DFT results

compound, functional, remark, ΔE of reaction with adsorbates at infinite separation [eV]
the reaction Al(CH3)I* → AlI* + CH3* on Al/Cu-terminated θ-CuAl2(101), RPBE//rev-vdW-DF2, this method puts whole depositions too far uphill, 0.02
"elementary step *SiCl₂F → *SiClF + *Cl on the Si/Ti-terminated (131) facet of TiSi₂ (C54 structure, a < b < c)", rev-vdW-DF2, not checked against measurements, -0.74